First-principles data

| crystal | symmetry | theory | remark | mixing energy relative to BaSrSi and BaMgSi in the Pnma structure [meV atom⁻¹] |
|---|---|---|---|---|
| Ba4SrMg3Si4 | #6 | LAK | doubtful: it includes the strain energy of another functional's geometry | 24.31 |